| compound | symmetry | functional | result |
|---|---|---|---|
| tetragonal CdGeS$_4$Tl$_2$ | I-42m | HSE | magnetic moment 0.00 μB per atom |
| rhombohedral NSc$_2$ | R-3m | r²SCAN | resistivity at 300 K of a square wire 8 nm wide in r2SCAN, with any correction for spin-orbit coupling 34.0 μΩ cm; Drude lifetime of the electrons at 300 K in r2SCAN, with any correction for spin-orbit coupling 12.2 fs; phonon-limited resistivity at 77 K by Ziman's formula in r2SCAN, with any correction for spin-orbit coupling 2.03 μΩ cm; plasma energy in r2SCAN, with any correction for spin-orbit coupling 3.54 eV; rise of the phonon-limited resistivity with temperature at 300 K in r2SCAN, with any correction for spin-orbit coupling 0.439 % per K; ratio of the highest to the lowest resistivity by direction 3.95 |